Formula & Case & Theory & Remark & Electron barrier shift ΔΦ$_e$ at the upper interface (nonstoichiometric minus stoichiometric) [eV] \\
\hline
(111)-oriented polar orthorhombic ZrO$_2$ (space group Pca2_1) between short-circuited (0001)-oriented ruthenium electrodes & 6 cation planes thick, hcp Ru strained to fit the film, abrupt single-domain model, polarization counted from cubic fluorite, with 1/2 O removed and 1/2 F added for each outermost cation at its top interface, polarized toward the top interface & RPBE on r²SCAN+rVV10 geometries & not checked against measurements & -0.11 \\
a shorted capacitor of polar (Pca21) Hf0.5Zr0.5O2 (001) between O-ended RuO2(100) electrodes & 8 cation planes thick, ordered alloy, rutile RuO2 strained to fit the film, abrupt single-domain model, polarization counted from cubic fluorite, with 1 O removed for each outermost cation at its top interface, polarized toward the top interface & RPBE on r²SCAN+rVV10 geometries & not checked against measurements; an electrode reconstructed; sensitive to spin in the reference capacitor; the reference film became distorted at an interface & 0.25 \\
TiN/o-Hf$_{0.5}$Zr$_{0.5}$O$_2$/TiN stack in short circuit ((001)-oriented Pca2_1 film, N-terminated (111) electrodes) & 8 cation planes thick, ordered alloy, rock-salt TiN strained to fit the film, abrupt single-domain model, polarization counted from cubic fluorite, with 1 O removed for each outermost cation at its top interface, polarized away from the top interface & LDA on r²SCAN+rVV10 geometries & not checked against measurements; an electrode reconstructed in the reference capacitor & -0.40 \\
short-circuited RuAl(110)/Hf$_{0.5}$Zr$_{0.5}$O$_2$(001)/RuAl(110) capacitor with a ferroelectric Pca2_1 film & 8 cation planes thick, ordered alloy, CsCl-type RuAl strained to fit the film, abrupt single-domain model, polarization counted from cubic fluorite, with 1/2 O removed and 1/2 N added for each outermost cation at its top interface, polarized away from the top interface & LDA on r²SCAN+rVV10 geometries & not checked against measurements & 0.01 \\
TiN/o-ZrO$_2$/TiN stack in short circuit ((001)-oriented Pca2_1 film, Ti-terminated (111) electrodes) & 8 cation planes thick, rock-salt TiN strained to fit the film, abrupt single-domain model, polarization counted from cubic fluorite, with 1/2 H added for each outermost cation at its top interface, polarized away from the top interface & LDA on r²SCAN+rVV10 geometries & not checked against measurements; a band edge is near the Fermi level in r2SCAN+rVV10, so carriers may spill into the film; electrons in the film probably pin an interface's barrier; a band edge is near the Fermi level in r2SCAN+rVV10, so carriers may spill into the film in the reference capacitor; electrons in the film probably pin an interface's barrier in the reference capacitor & -0.09 \\
(001)-oriented polar orthorhombic Hf$_{0.5}$Zr$_{0.5}$O$_2$ (space group Pca2_1) between short-circuited (110)-oriented tungsten electrodes & film thickness 8 cation layers, ordered cations, bcc W constrained to the film's in-plane lattice, abrupt junctions, one domain, P vs. cubic fluorite, top interface fully Sc-substituted in its last cation plane and deficient by 1/2 O per cation of that plane, P toward the bottom electrode & TASK on r²SCAN+rVV10 geometries & not checked against measurements & 0.87 \\
Mo(110)/w-Al$_{0.67}$Sc$_{0.33}$N(0001)/Mo(110) capacitor in short circuit & 8 cation planes thick, ordered alloy with zigzag chains of the rarer cation, bcc Mo strained to fit the film, abrupt single-domain model, with Al in place of all the outermost cations at its top interface, polarized toward the top interface & PBEsol on r²SCAN+rVV10 geometries & not checked against measurements & -0.08 \\
(001)-oriented polar orthorhombic HfO$_2$ (space group Pca2_1) between short-circuited (110)-oriented molybdenum electrodes & 8 cation planes thick, bcc Mo strained to fit the film, abrupt single-domain model, polarization counted from cubic fluorite, with 1/2 H added for each outermost cation at its top interface, polarized toward the top interface & RPBE on r²SCAN+rVV10 geometries & not checked against measurements & -0.11 \\